isolated platinum atom adsorbed on the graphene basal plane | r²SCAN+rVV10 (remark: this method missed its lab check on barriers) | lowest hopping diffusion barrier: 0.176 eV
tetragonal BaNi2As2 (space group I4/mmm), r2SCAN structure | LAK + Boltzmann transport with a constant relaxation time (remark: the same calculation in r2SCAN missed its lab check on Hall coefficients for a constant mean free path; a component's sign depends on the scattering that is assumed; so anisotropic that a polycrystal's value can lie far from the mean) | ordinary R_H (B ∥ a, B → 0, 295 K): -0.401 ×10⁻¹⁰ m³/C | low-field ordinary R_H (295 K, H ∥ c): -0.471 ×10⁻¹⁰ m³/C | orientationally averaged weak-field ordinary Hall coefficient at 295 K: -0.424 ×10⁻¹⁰ m³/C
SiOCH, modeled as methylated amorphous SiO2 with 2.8 Si-CH3 and 1.4 OH per nm², reaction CH3O3S* + H2 → MeSO3H + H* at a full inhibitor layer of methanesulfonic acid (bound by MeSO3H + OH* → CH3SO3* + H2O; 0.7 per nm²), 1.45 nm² cell | optB88-vdW//r²SCAN+rVV10 (remark: r2SCAN+rVV10 missed its lab check on layers' densities and losses; one patch of a glass that a learned potential made; the slab may have a lower form) | energy barrier with respect to the adsorbed state: 1.81 eV | transition-state energy referenced to the reactants at infinite separation: 1.67 eV | ΔE_r for forming the adsorbed products from the non-interacting reactants: 0.72 eV | overall reaction energy, separated reactants to separated products: 1.35 eV | E_des of the gaseous product: 0.63 eV
wurtzite AlN (space group P63mc), O on N's site next to interstitial H, charge +1, spin 1/2, about Cs symmetry, nucleus: N with 4 Al at 1.89 to 1.91 Å and 1 H at 2.08 Å, 2.08 Å from the atom with the most spin, mean of 2 alike | DFT-HSE06 (remark: this charge is never the stable one) | PAW-sphere p spin population of the atom: 0.059 electrons
the reaction Mo(CH3)F5* → MoF5* + CH3* on Mo(321) | harmonic transition-state theory on r²SCAN+rVV10//rev-vdW-DF2 (remark: the same calculation in rev-vdW-DF2 missed its lab check on barriers; further bonds break past the saddle) | log10 k_fwd (s⁻¹) at 200 °C: 12.4 | log10 k_fwd (s⁻¹) at 300 °C: 12.4 | log10 k_fwd (s⁻¹) at 400 °C: 12.4 | log10 of the reverse rate constant in s⁻¹ at 300 °C, per site at unit coverages: -3.4
gas-phase dissociative ionization e⁻ + SiMeF → SiF + CH3⁺ + 2 e⁻ | PBE0-D3(BJ)//ωB97X-D3(BJ) (remark: not checked against measurements) | thermodynamic threshold (T = 0 K): 13.12 eV
all-amorphous Al2O3-on-InGaZn4O7 stack, Al atom (bonded to 4 O at 1.70 to 1.80 Å; 1.8 Å from the defect's centre; 3.3 Å into the amorphous Al2O3 from the interface) at an O vacancy (charge +2; 5.1 Å into the amorphous Al2O3 from the interface) in a stack | HSE06 ΔSCF (remark: atoms' shifts narrowly missed their lab check; one small model of the interface; includes a wider rearrangement of the stack; the frozen core made Al's shifts 12% off in test molecules) | Al 2p core-level shift with respect to the mean binding energy in the interior of a-Al2O3 without the defect: 0.69 eV
an isolated pair of neutral Co and I atoms, lowest electronic state found, the interaction energy over the bare nuclei's repulsion | scalar-relativistic r²SCAN (remark: not checked against measurements) | screening function φ(0.3 Å): 0.129 | screening function φ(0.35 Å): 0.101 | screening function φ(0.4 Å): 0.0810 | screening function φ(0.45 Å): 0.0653 | screening function φ(0.5 Å): 0.0517 | screening function φ(0.6 Å): 0.0333
hydroxylated m-HfO2(-111) with terminal and bridging OH coverages of 2.3 and 2.3 nm⁻², Hf atom (in C9H24HfN3O3; bonded to 3 N, and to 2 O of the surface) of the adsorbed product of the step O-Hf(NEtMe)3* + O3 → O-Hf(NEtMe)2(NMeCHMe-OOOH)* (earlier: Hf(NEtMe)4 binds at O-H and loses NEtMe as HNEtMe), coverage 0.76 per nm² | r²SCAN on r²SCAN+rVV10 geometries (remark: the product may have lower forms) | Hf Bader charge (ground state): 2.43 e | net Bader charge of the core-ionized hafnium atom, core-hole charge included: 2.47 e | extra electrons in the adsorbate's Bader volumes with the core hole relative to the ground state (overestimate of charge transfer): 0.38
HF on 1 ML Cl-capped Si(111) (one Cl atop each top Si), coverage 0.87 per nm², intact | r²SCAN+rVV10 | E_def(surface): 0.00 eV | adsorbate contribution to the deformation energy: 0.01 eV | interaction energy of the deformed adsorbate and surface: -0.18 eV | adsorption energy contribution from nonlocal vdW correlation: -0.05 eV | change in vibrational zero-point energy (ZPE) due to adsorption: 0.03 eV | largest harmonic wavenumber of the adsorbed species: 3995 cm-1
hexagonal gallium nitride, Sb(Ga) defect, charge +1, spin 1/2, about C3v symmetry, nucleus: Ga with 4 N at 1.95 Å, 3.05 Å from the atom with the most spin | DD-PBE0 on HSE06 geometries | e²qQ/h for ⁶⁹Ga: 1.56 MHz | Voronoi atomic spin population ρ: 0.002 electrons
polar orthorhombic (Pca21) HfO2 with Ba on 3.12% of the cation sites and compensating vacancies on 1.56% of the O sites, (001) film at -3% biaxial strain, one quasi-random Hf31BaO63 cell, uniform polarization reversal through the tetragonal structure | DFT-r2SCAN (remark: not checked against measurements) | polarization reversal barrier: 108.9 meV per formula unit | reaction energy of polarization switching, E_final − E_initial, without dopant rearrangement: 64.0 meV per formula unit | spontaneous polarization P_s (half the switched charge along c): 55.5 μC cm⁻²
amorphous indium gallium zinc oxide with an atomic ratio of In:Ga:Zn = 1:3:2, Zn atom (bonded to 4 O; 3.86 Å from the defect) at interstitial H (charge -1; as a hydroxyl; nearest metals Zn at 2.6 Å, In at 2.6 Å, In at 2.7 Å, Ga at 3.0 Å and Ga at 3.1 Å) | DFT-r2SCAN (remark: not checked against measurements; a learned potential made the glass; metals trap two of the electrons, and in HSE06 such forms are almost never as stable as charge +1; without the cell's charged background, about 0.2 eV higher per unit of positive charge; with the core hole its sign may differ) | Zn 1s binding energy shift without final-state effects, relative to the Zn average in the defect-free film: -0.40 eV | initial-state Zn 1s core-level binding energy shift relative to the same atom in the defect-free structure: -0.23 eV
aqueous Al(OH)F(H2O)-OAl(OH)2(H2O) + HF + H3O⁺ reaction (Al–O cleavage, Al2O3 cluster model), 3 further explicit waters, etchant at 1 mol/L, its parts already together, a path on which the metal first binds the new group | r²SCAN-D4/SMD//B3LYP-D4 (remark: this method missed its lab check; the metal has fewer neighbors than in many solids, so may react far more easily than its film; the metal may hold too few waters; ωB97M-V's barriers on metals are below measured ones; forms with a further bridge, which can be much lower, were left out) | Δ‡G at 25 °C (greatest increase from the reactants or any preceding local minimum): 50.9 kJ/mol | log10 of the reaction rate per bond in 1/s from the Eyring equation at 25 °C with the preassociated etchant complex at 1 M: 3.9
gas-phase reaction Ir(hfac)(CO)2 → Ir(CF3)(CO)2 + CF3C(O)CHCO, hfac: hexafluoroacetylacetonate | r²SCAN+rVV10//PBE0-D3(BJ) (remark: the same calculation in ωB97M-V missed its lab check on main-group barriers; the saddle lies below the separated products; a bond opens before this saddle, over an unknown barrier) | activation enthalpy at 298 K (one step): 228.9 kJ/mol
neodymium-doped TiO2 anatase (2 Nd in place of titanium and 1 vacant oxygen site in 16 formula units), lowest arrangement found, stress-free, space group P1, the ideal anatase cell's axes a ≤ b | DFT (LDA) (remark: the same calculation in PBEsol on the r2SCAN+rVV10 structure missed its lab check) | aa component of the electronic dielectric tensor: 5.91 | bb component of the electronic dielectric tensor: 6.19 | high-frequency relative permittivity parallel to the c axis: 5.56
monoclinic P21/c HfO2 co-doped with Y (6.25%) and Ta (6.25%) on the cation sublattice, clamped to the polar phase's (001) plane at +2% biaxial strain, in its own lowest orientation, one quasi-random Hf28Y2Ta2O64 cell | DFT-r2SCAN (remark: not checked against measurements) | ε_r^S (static, mean): 18.4 | low-frequency clamped dielectric constant normal to the film, long and twofold axes in-plane: 21.0 | average ion-clamped dielectric constant ε_∞: 4.56 | smallest eigenvalue of the static ε_r tensor at zero strain change: 15.2 | middle principal static relative permittivity at fixed strain: 18.7 | largest principal static ε_r at constant strain: 21.1
Ru(0001) (clean surface), reaction toluidine → C7H8N* + H* (by N-H scission; toluidine = p-toluidine), 1.01 nm² cell | r²SCAN+rVV10 (remark: not checked against measurements) | reaction energy to the adsorbed products relative to the separated reactants (annealed surface): -3.65 eV
wet-chemical oxidation of the Ge-Ge bond in a GeF3-GeH3 cluster representing germanium by aqueous HO2⁻, 3 further explicit waters, etchant at 1 mol/L, multistep oxidation | PBE0-D3(BJ)/SMD//B3LYP-D4 (remark: this method missed its lab check; no saddle was found, so a constrained structure stands in for it; in ωB97M-V/SMD it lies below a neighboring minimum, so is no barrier from that side) | ΔG_TS1 relative to the sum of the isolated reactants (Ge–O bond making, T = 25 °C): 22.1 kJ/mol
gas-phase reaction Ru(EtCp)Me(CO)2 → Ru(EtCp)(CO)2 + Me | ωB97M(2)//PBE0-D3(BJ) (remark: not checked against measurements) | bond dissociation enthalpy at 298 K: 246.9 kJ/mol
Cu(111) (clean surface), tricarbonyl(trimethylenemethane)ruthenium adsorbed on a full inhibitor layer of butanethiol (bound by BuSH → C4H9S* + ½ H2; 6.1 per nm²), less one molecule per cell,, 1.48 nm² cell | rev-vdW-DF2//r²SCAN+rVV10 (remark: not checked against measurements) | non-dissociative adsorption energy (negative if bound): -0.48 eV
O interstitial in amorphous In-Ga-O (In:Ga = 2:1), charge -1, with O bonded to In at 2.08 Å, In at 2.15 Å, In at 2.25 Å | DFT-r2SCAN (remark: a learned potential made the glass; a lower form of another sort isn't counted; the holes would rather be in the valence band) | Bader partial charge on that oxygen: -1.11 e
Ti(OiPr)4 adsorbed on bare Ir(111), coverage 0.63 per nm², intact | vdW-DF2 | shortest adsorbate–surface O–Ir distance: 2.43 Å
Al7BN8 (space group Cm), Si(B) defect, an ordered alloy | DFT-r2SCAN (remark: this charge state isn't settled) | d_NN(Si–N) at q = +1: 1.77 Å | Si dopant offset from the lattice site at q = +1: 0.04 Å | d_NN(Si–N) at q = -1: 1.75 Å | Si dopant offset from the lattice site at q = -1: 0.07 Å